Simulation summary

Within r²SCAN, Ge on Zr's site next to Ti on Zr's site in monoclinic ZrO2 [P21/c] (charge -2, atom: Ti with 7 O at 1.85 to 2.37 Å, part of the defect) is found to have a ground-state q_Bader(Ti) of 2.29 e.